DFT results

Si(110), with one F on each top Si atom, etch step (*Si)(*SiF)2SiF + H2O(g) → (*Si)(*SiF)SiF(OH) + *SiHF (H2O breaking the Si-Si chain bond), 1.25 nm² cell by transition-state theory on HSE06-D3(BJ)//r²SCAN+rVV10 with a CCSD(T) cluster correction (remark: r2SCAN+rVV10 missed its lab check on barriers) => log10 of the forward rate per vacant site (s⁻¹) from the gas at a reactant partial pressure of 1 Torr and 25 °C -46.9, log10 of the forward rate per vacant site (s⁻¹) from the gas at a reactant partial pressure of 1 Torr and 250 °C -25.7, log10 of the forward rate per vacant site (s⁻¹) from the gas at a reactant partial pressure of 1 Torr and 600 °C -14.2, log10(k/s⁻¹) for barrier crossing from the adsorbed state at 25 °C -41.6, log10(k/s⁻¹) for barrier crossing from the adsorbed state at 250 °C -18.6, log10(k/s⁻¹) for barrier crossing from the adsorbed state at 600 °C -6.4
H/Si(001)-(2×1), H-covered everywhere but the reaction site, reaction GeH4(g) → GeH3* + H* (dissociative adsorption; GeH3 goes to the Ge atom and H to the Si atom) at the two atoms of one dimer (bare Si and bare Ge), 2.36 nm² cell by transition-state theory on ωB97M-V//r²SCAN+rVV10 (remark: r2SCAN+rVV10 missed its lab check on barriers) => log10 of the rate in s⁻¹ per unoccupied site for gas-phase reactant at 1 Torr crossing the barrier at 400 °C 1.9, log10 of the rate in s⁻¹ per unoccupied site for gas-phase reactant at 1 Torr crossing the barrier at 600 °C 2.2, log10 of the rate in s⁻¹ per unoccupied site for gas-phase reactant at 1 Torr crossing the barrier at 800 °C 2.4, log10 of the rate in s⁻¹ per unoccupied site for gas-phase reactant at 1 Torr crossing the barrier at 1000 °C 2.6, log10(k/s⁻¹) from the adsorbed state at 400 °C 8.6, log10(k/s⁻¹) from the adsorbed state at 600 °C 9.4
hydroxylated (101) surface of α-cristobalite SiO$_2$ with 4.9 single silanol groups nm⁻², etch step (*O)2Si(OH)2 + H3PO4(g) → (*O)Si(OH)2(OPO(OH)2) + *OH (H3PO4 breaking the Si-O back bond; once the site has reacted with 1 H2O), 1.63 nm² cell by transition-state theory on ωB97M-V//r²SCAN+rVV10 with a CCSD(T) cluster correction (remark: r2SCAN+rVV10 missed its lab check on barriers; a higher saddle may lie on the way; the saddle may be that of another motion) => base-10 logarithm of the forward rate per unoccupied site in s⁻¹, from the gas at 1 Torr, 600 °C -1.0, log10(k/s⁻¹) from the adsorbed state at 25 °C -10.7, log10(k/s⁻¹) from the adsorbed state at 250 °C -1.0, log10(k/s⁻¹) from the adsorbed state at 600 °C 4.1
H/Ge(001)-(2×1), H-covered everywhere but the reaction site, reaction SbH3(g) → SbH2* + H* (dissociative adsorption) at the two atoms of one dimer (bare Ge and bare Ge), 2.56 nm² cell by transition-state theory on HSE06-D3(BJ)//r²SCAN+rVV10 (remark: r2SCAN+rVV10 missed its lab check on barriers) => log10 of the rate in s⁻¹ per unoccupied site for gas-phase reactant at 1 Torr crossing the barrier at 300 °C 4.6, log10 of the rate in s⁻¹ per unoccupied site for gas-phase reactant at 1 Torr crossing the barrier at 400 °C 4.2, log10 of the rate in s⁻¹ per unoccupied site for gas-phase reactant at 1 Torr crossing the barrier at 500 °C 3.9, log10(k/s⁻¹) from the adsorbed state at 300 °C 7.1, log10(k/s⁻¹) from the adsorbed state at 400 °C 7.8, log10(k/s⁻¹) from the adsorbed state at 500 °C 8.4
β-Si3N4(0001) with 6.0 NH2 and 6.0 NH per nm², reaction N-SiH(NMe2)2* + N2H4 → N-SiH(NMe2)(NHNH2)* + HNMe2 (co-reactant's ligand exchange; following N-H* + SiH(NMe2)3 → N-SiH(NMe2)2* + HNMe2; the grafted Si is bonded to one NH of the surface), 1.50 nm² cell by transition-state theory on rev-vdW-DF2//r²SCAN+rVV10 (remark: r2SCAN+rVV10 missed its lab check on barriers; a higher saddle may lie on the way) => log10 of the rate in s⁻¹ per unoccupied site for gas-phase reactant at 1 Torr crossing the barrier at 100 °C -12.7, log10 of the rate in s⁻¹ per unoccupied site for gas-phase reactant at 1 Torr crossing the barrier at 200 °C -9.7, log10 of the rate in s⁻¹ per unoccupied site for gas-phase reactant at 1 Torr crossing the barrier at 300 °C -7.8, log10 of the rate in s⁻¹ per unoccupied site for gas-phase reactant at 1 Torr crossing the barrier at 400 °C -6.4, log10(k/s⁻¹) from the adsorbed state at 100 °C -7.2, log10(k/s⁻¹) from the adsorbed state at 200 °C -3.1